SrFBr [P4/nmm, no. 129], on the lattice of SrFCl by LDA -> computed E_gap 4.6 eV
ordered ZnTe0.5S0.5 [P-4m2, no. 115] by PBEsol -> computed E_gap 0.9 eV; vs lab value: ZnTe0.5S0.5 (alloy): band gap 2.36 eV